Computed values

According to DFT-r2SCAN, Cs2KNaOAt2 (space group Immm) has a mean K–neighbor distance (2 nearest neighbors) of 2.961 Å. At the SevenNet-l3i5 (machine-learned potential) level, Ba2ScSnO6 (space group Fm-3m) shows a wavenumber of the lowest-lying optical phonon at the Brillouin zone centre (negative if imaginary) of 82.11 cm^-1. According to DFT-HSE06, CsLi2F3 (space group Immm) has a calculated Eg (direct) of 9.448 eV. According to SevenNet-l3i5 (machine-learned potential), Nb4InC2S (space group P-6m2) (remark: without LO-TO splitting) has a highest-frequency Γ mode without LO–TO splitting of 520 cm^-1. According to evGW0@r2SCAN, GaAl2P3 (space group C2221) has a calculated Eg (direct) of 2.249 eV. At the Stillinger-Weber (force field) level, ordered Cd0.4Hg0.6S0.2Se0.2Te0.6 (space group Cm) shows a compression modulus of 48 GPa. According to DFT-HSE06, SnTaGe2 (space group Pmc21) has a density of states N(E) averaged over approximately EF ± 0.2 eV of 0.296 states/eV per atom. According to MACE-MPA-0 (machine-learned potential), CaAg2 (space group Imma) (remark: without LO-TO splitting) has a highest-frequency Γ mode without LO–TO splitting of 167 cm^-1. According to DFT-PBEsol, CdAlBiTe (space group R3m) (remark: without LO-TO splitting) has a highest-frequency Γ mode without LO–TO splitting of 294 cm^-1. According to DFT-r2SCAN, Mo2Si3C5 (space group R3m) has a wavenumber of the lowest-lying optical phonon at the Brillouin zone centre (negative if imaginary) of 77.11 cm^-1. At the DFT-r2SCAN level, HfTi2Pt4P4 (space group I-42m) shows an enthalpy of formation of -0.87 eV per atom. At the M06-SX level, BaMn2PAs (space group I4mm) shows a total magnetic moment per atom of 1.65 μB per atom.